First-principles data

Calculations on hexagonal Ca₃GaN₃ (P6₃/m) with r2SCAN yield a distance to the next valence band of 0.04 eV.
Calculations on rhombohedral CmHI₂ (R3m) with r2SCAN+rVV10 yield a mean Bader charge (Cm) of 1.74 e, a mean Bader charge (H) of -0.60 e and a mean Bader charge (I) of -0.57 e.
Calculations on tetragonal Ta₄CrMn₃ (P4/mmm) with r2SCAN yield a permittivity at 633 nm (ε1) of 16 and a permittivity at 633 nm (ε2) of 30.
Calculations on Y6AuZn5 (Cmmm) with r2SCAN yield a mean interband ε2 from 800 to 2500 nm of 21.
With r2SCAN, we obtain for BaTaN2 (Cmce) an electron density of states mass of 1.7 m_e, an effective density of conduction states at 300 K of 5.3e+19 per cm³, a distance to the next conduction band of 0.71 eV, a hole mass of 0.59 m_e, a hole density of states mass of 1.1 m_e and an effective density of valence states at 300 K of 3e+19 per cm³.
Calculations on tetragonal BaCa₂Ga₂ (I4/mmm) with r2SCAN yield a unscreened plasma energy of free electrons of 2.65 eV, a least unscreened plasma energy over polarisations of 2.25 eV, a lowest plasmon of 9.96 eV, a plasmonic quality −ε1/ε2 at 633 nm of 0.43, a sunlight absorbed by an opaque piece of 47 % and a daylight through a 10 nm film of 43 %.
With r2SCAN, we obtain for orthorhombic Sc₂Ir₃Ga₉ (Cmcm) a resistivity times mean free path along worst axis of 40.4 ×10⁻¹⁶ Ω m².
Calculations on tetragonal Sc₂AuGa (P4/mmm) with r2SCAN yield a formation energy of -0.74 eV/atom.
Calculations on triclinic K₂Li₂SiO₄ (P1̄) with r2SCAN yield a formation energy of -2.42 eV/atom.
Calculations on orthorhombic C₄H₁₀ClN (Pnma) with r2SCAN+rVV10 yield an energy above hull of 99 meV/atom, a cohesive energy of 4.06 eV/atom and a density of 1.26 g/cm³.
With r2SCAN+rVV10, we obtain for rhombohedral GaI₂ (gallium diiodide) (R3c) a distance to the next valence band of 0.00 eV.
Calculations on orthorhombic CeEu₂Si₄ (Immm) with r2SCAN yield a mean Bader basin volume (Ce) of 21.9 Å³, a mean Bader basin volume (Eu) of 21.6 Å³ and a mean Bader basin volume (Si) of 23.3 Å³.